First-principles data

DFT-PBEsol gives Pt6RuMn (space group Fm-3m) a mass density of 18.89 g/cm^3, a mean nearest-neighbour distance of 2.742 Å, a lattice parameter a of 7.755 Å and an average Ru-site bond length (12 nearest neighbors) of 2.742 Å. DFT-r2SCAN gives Ca2Ru2Zn (space group Immm) a V/N of 21 Å³ per atom. BEEF-vdW predicts that CCl3F3Ge (space group C2/m) (remark: doubtful) has an effective mass of electrons of 2.28 m0. DFT-r2SCAN gives In2AuAg3Ba3 (space group Cm) (-1% biaxial strain in the (100) plane) a V/N of 30 Å³ per atom. DFT-PBEsol gives Zn5Cd2S4Se3 (space group R3m) an effective mass of electrons of 0.11 m0. DFT-PBEsol predicts that NiCo2Fe5 (space group I4/mmm) has an average DOS within approximately ±0.2 eV of the Fermi level of 0.887 states/eV per atom, a spin polarization around the Fermi energy of -63.49 % and a largest local spin magnetic moment μ_spin of 2.653 Bohr magnetons. DFT-r2SCAN predicts that Mn2STe (space group I-42d) (remark: not the ground state) has a calculated energy band gap of 0.7 eV. DFT-r2SCAN predicts that ZrZnO3 (space group R3c) has an effective mass of electrons of 0.51 m0.